When the CuNiSbS3(001) surface in P212121, no. 19 (12.1 Å thick film) is calculated with r²SCAN, the surface energy per unit area is 0.32 J/m^2.
When the Sc5Ir4In(110) surface in P4/mmm, no. 123 (6.6 Å thick film) is calculated with optB88-vdW (remark: doubtful: it includes the strain energy of another functional's geometry), the surface energy per unit area is 1.88 J/m^2.
We ran PET-OMat-S (machine-learned potential) on the Pd5Zn2Al(100) surface in I4/mmm, no. 139 (4.0 Å thick film) and found that its surface energy per unit area is 1.27 J/m^2.
When the (11-20) surface of Y2Ni2Se in R-3m (7.8 Å film) is calculated with PET-OMat-S (machine-learned potential), the surface energy per unit area is 1.19 J/m^2.
We ran GGA-PBEsol on the V2WMo2(0001) surface in R-3m, no. 166 (17.7 Å thick film) and found that its surface energy per unit area is 3.42 J/m^2.
We ran r²SCAN on the Ni3AuInBi(11-20) surface in P3m1, no. 156 (4.4 Å thick film) and found that its surface energy per unit area is 0.76 J/m^2.
We ran LDA on the (11-20) surface of NiCuSn2 in P-3m1 (8.0 Å film) (remark: doubtful: it includes the strain energy of another functional's geometry) and found that its surface energy per unit area is 1.37 J/m^2.
When the TaNbNi(100) surface in Fddd, no. 70 (7.5 Å thick film) is calculated with GGA-PBEsol, the surface energy per unit area is 2.68 J/m^2.